| Compound | Space group | Case | Theory | Remark | Result |
|---|---|---|---|---|---|
| α-cristobalite SiO₂(101) with a single-silanol density of 4.9 nm⁻² | - | band of the antisymmetric B-Cl stretch of Cl bonded to B (mixed with the skeletal bend at B bonded to two Cl and O; one mode per cell) at the reacting site after the step O-SiMe3* + BCl3 → O-BCl2* + SiMe3Cl (earlier: SiMe3(NMe2) binds at O-H and loses NMe2 as HNMe2), computational cell 1.6 nm² in area | rev-vdW-DF2 | such values missed their lab check in r2SCAN+rVV10; the product may have lower forms | harmonic vibrational wavenumber ν̃ 881 1/cm |
| wurtzite gallium(III) nitride | - | Fe–N defect pair (Fe_Ga–Nᵢ), charge 0, Cs symmetry, local vibrational mode: the 4th highest of 4, mostly of atoms other than the defect's N, in a phonon gap | DFT-r2SCAN | its lab check passed, but had no case like this | ω_harm 387 1/cm; harmonic frequency ω with nitrogen-15 substituted for the defect's nitrogen-14 atom 385 1/cm; harmonic LVM frequency (¹⁵N instead of ¹⁴N on one atom 1.32 Å away from the defect nitrogen) 378 1/cm |
| HfO2 | Pca21 | Mg on Hf's site next to Si on Hf's site, charge -2, C1 symmetry, local vibrational mode: the highest of 2, mainly a stretch of O-Si | PBEsol at r²SCAN's lattice | its lab check passed, but had no case like this; the structure may be metastable in r2SCAN | ω_harm 813 1/cm |
| clean Mo(110) surface | - | band of the symmetric Mo-N stretch of N bonded to two C and two Mo (mixed with the motion of the slab's own bonds; one mode per cell) at the reacting site before the step NMe2* → NMe* + CH3* (earlier: NMe2 is adsorbed alone), computational cell 1.1 nm² in area | rev-vdW-DF2 | such values missed their lab check in r2SCAN+rVV10 | harmonic vibrational wavenumber ν̃ 313 1/cm |
| Si(110) covered with hydrogen except at the reacting site | - | band of the symmetric stretch of H bonded to B and Ge (one mode per cell) at the reacting site after the step B2H6(g) → BH3* + BH3(g) (at two bonded surface atoms (bare Ge and bare Ge)), computational cell 1.3 nm² in area | rev-vdW-DF2 | the product may have lower forms | harmonic vibrational wavenumber ν̃ 1701 1/cm |
| sapphire (aluminum oxide) | - | C–La defect pair (C_Al–La_Al), charge +1, C1 symmetry, local vibrational mode: the 3rd highest of 3, mostly of atoms other than the defect's C | RPBE at r²SCAN's lattice | its lab check passed, but had no case like this | ω_harm 1038 1/cm |
| bare (100) surface of TiN | - | band of the Hf-Cl stretch of Cl bonded to Hf and Ti (2 modes per cell) at the reacting site after the step HfCl4 → HfCl3* + Cl*, computational cell 1.2 nm² in area | DFT-PBEsol | such values missed their lab check in r2SCAN+rVV10; the product may have lower forms; less sure, as it couples to atoms that were held | intensity-weighted band centre (harmonic) 343 1/cm |
| 4H-SiC(0001) with one Si–H bond at every outermost Si atom | - | band of the antisymmetric Hf-N stretch of N bonded to two C and Hf (mixed with the rock of CH3 bonded to N; symmetric N-C stretch of CH3 bonded to N; 2 modes per cell) at the reacting site after the step Si-H* + Hf(NMe2)4 → Si-Hf(NMe2)3* + HNMe2, computational cell 1.0 nm² in area | r²SCAN+rVV10 | the product may have lower forms | intensity-weighted band centre (harmonic) 549 1/cm; harmonic wavenumber after deuteration (H → D) 483 1/cm |
| Ru(0001), with a quarter layer of O in hcp hollows (2×2) | - | band of the rock of CH3 bonded to three Ru (the lower in wavenumber of 2 such; one mode per cell) at the reacting site after the step AlMe3 → AlMe2* + Me*, 1.0 nm² cell | DFT-PBEsol | such values missed their lab check in r2SCAN+rVV10; the product may have lower forms | harmonic vibrational wavenumber ν̃ 549 1/cm |
| β-Si3N4(0001) with 6.0 NH2 and 6.0 NH per nm² | - | band of the symmetric Hf-N stretch of NH2 bonded to Hf (one mode per cell) at the reacting site after the step N-Hf(NH2)(NEtMe)2* + NH3 → N-Hf(NH2)2(NEtMe)* + HNEtMe (earlier: Hf(NEtMe)4 binds at N-H and loses NEtMe as HNEtMe, then NH3 replaces the grafted group's NEtMe with NH2, releasing HNEtMe), 1.5 nm² cell | DFT-PBEsol | such values missed their lab check in r2SCAN+rVV10; the product may have lower forms; less sure, as it couples to atoms that were held | harmonic vibrational wavenumber ν̃ 586 1/cm |
| 2H-tungsten diselenide | P6₃/mmc, no. 194 | Nb–P defect pair (Nb_W–P_Se), 2H polytype, at the measured lattice, charge 0, Cs symmetry, local vibrational mode: the highest of 3 | DFT-HSE06 | - | ω_harm 385 1/cm |
| Ir(111)-(2×2)-O (fcc hollow, 1/4 ML) | - | band of the skeletal bend at CH bonded to two C and Ir (the 3rd highest in wavenumber of 4 such; one mode per cell) at the reacting site after the step RuCp2 → Ru(C5H5)* + C5H5*, computational cell 1.0 nm² in area | DFT-PBEsol | such values missed their lab check in r2SCAN+rVV10; the product may have lower forms | harmonic vibrational wavenumber ν̃ 597 1/cm |